Simulation summary

Within HSE, substitutional tin complexed with substitutional zinc (Sn_Si–Zn_Si) in diamond cubic Si (Fd-3m) is found to have a binding energy (positive if they attract) (Fermi level at the valence band's top) of 0.43 eV, a binding energy (positive if they attract) (Fermi level at mid-gap) of 0.30 eV, a binding energy (positive if they attract) (Fermi level at the conduction band's bottom) of 0.00 eV and a binding energy (positive if they attract) (between neutral defects) of 0.43 eV.

Within r2SCAN with HSE06 band edges, an antimony vacancy defect (v_Sb) in monoclinic NaSbS2 (optimal growth conditions for forming the defect) (remark: further charges may be stable) is found to have a formation energy with Fermi level at valence band top (charge +1) of 0.62 eV, a formation energy with Fermi level at valence band top (charge -1) of 1.48 eV and a formation energy with Fermi level at valence band top (charge -3) of 2.18 eV.